HSE06, on the structure from r2SCAN+U, of the electrons alone, at long wavelengths run on Ca2MnO6H6 (P21/c) finished: Δn = 0.010, optical refractive index = 1.684
r2SCAN, quasi-harmonic to first order run on chalcopyrite SnCdP2 (I-42d) finished: mean linear thermal expansion coefficient at room temperature from r2SCAN = 5.5 ppm/°C, average linear thermal expansion coefficient from 300 to 1000 K calculated with r2SCAN = 6.2 ppm/°C, thermodynamic Gruneisen parameter γth at room temperature from the r2SCAN meta-GGA = 0.72, thermal pressure coefficient αK_T at room temperature calculated with r²SCAN = 1.06 MPa/K, r2SCAN a-axis CTE at room temperature = 6.2 ppm/°C, r2SCAN lattice thermal expansion coefficient (1/b)(db/dT) at room temperature = 6.2 ppm/°C
r2SCANh run on stannite-type ZnCu2SiTe4 finished: magnetization M = 0.00 μ_B/atom
r2SCAN+U run on CuFeO3 (R-3), (0001) surface finished: work function = 6.05 eV